{"compound": "orthorhombic NaNO2 (sodium nitrite)", "space_group": "Imm2, No. 44", "system": "(100)-oriented surface, film thickness 5.3 Å", "method": "DFT (PBEsol)", "conduction band minimum below the vacuum level [eV]": 3.12}
{"compound": "delafossite CuInO2", "space_group": "R-3m", "system": "Co substituting for Cu, 1 in 7", "method": "DFT-LDA", "computed energy separation between the highest filled and lowest empty states [eV]": 0.000}
{"compound": "L12 Ag3Mg(111) surface", "space_group": "Pm-3m, No. 221", "system": "film thickness 9.6 Å", "method": "DFT (PBE)", "computed band-gap energy [eV]": 0.00}
{"compound": "orthorhombic CdAs(001) surface", "space_group": "Pbca, No. 61", "system": "film thickness 4.1 Å", "method": "r2SCAN meta-GGA", "remark": "doubtful: it includes the strain energy of another functional's geometry", "γ_surf [J m⁻²]": 0.46}
{"compound": "cinnabar cadmium telluride(10-10) surface", "system": "film thickness 17.0 Å", "method": "r2SCAN meta-GGA", "computed band-gap energy [eV]": 1.14, "measured": "bulk CdTe (phase not stated): band gap = 1.5 eV (unstressed)"}
{"compound": "tetragonal KInTe2", "space_group": "I4/mcm, No. 140", "system": "Ti_{In} center, 1/8 substitution", "method": "DFT-LDA", "remark": "doubtful: it includes the strain energy of another functional's geometry", "substitution energy [eV]": 0.00}
{"compound": "monoclinic Au4In4Sn3Sb", "space_group": "Pm, No. 6", "method": "SCAN", "remark": "doubtful: it includes the strain energy of another functional's geometry", "E_f [eV per atom]": -0.25}
{"compound": "orthorhombic Fe3Co2Pd", "space_group": "Cmmm, No. 65", "method": "EAM (force field)", "remark": "doubtful: it relaxed to a cell whose proportions differ from the given one's by over 8%", "lowest zone-centre optic mode frequency (negative when imaginary) [cm^-1]": 69.71}